Simulation summary

Formula & System & Theory & Remark & Excess energy of Cu on a substitutional site over the most favorable Cu configuration there [eV] & Relative energy of the substitutional Cu–vacancy pair on Al sites, referenced to the most stable Cu state there [eV] & Relative stability of the Cu interstitial/interstitialcy (energy above the lowest-energy Cu state there) [eV] \\
\hline
Cu diffusion along the coincidence interface of Al(111) with Ti-terminated TiN(111) & matched at 13:12 surface cells, rotated by 16.1°, TiN strained by -1.7% and -1.7% & r2SCAN meta-GGA & this method missed its lab check; an idealized interface & 0.00 & 0.51 & 0.76 \\